[DFT (r2SCAN)] ordered Cu2In0.5Al0.5 in C2/m: volume = 13.5 Å³/atom
[rev-vdW-DF2] Ta2Mo2S7Te in P3m1: energy of formation = -0.99 eV/atom
[SCAN] Ni4B3 in Pnma, at 9 GPa: density of states within about 0.4 eV of the Fermi level = 0.317 states/eV per atom
[DFT (r2SCAN)] Al5InP2As4 in P3m1: hole mass (harmonic mean over directions) = 0.314 m_e